| Crystal | Space group | Method | Result |
|---|---|---|---|
| GdMgRbTe3 | Cmcm | r2SCAN+rVV10 | band center ε_5s − E_VBM of occupied Te states -10.03 eV; number of electrons in occupied 5p states per Te atom 4.9; band center ε_5p − E_VBM of occupied Te states -1.58 eV |
| Ag2CaCl8Np | P2/m | r2SCAN+rVV10 | band center ε_3p − E_VBM of occupied Cl states -2.99 eV |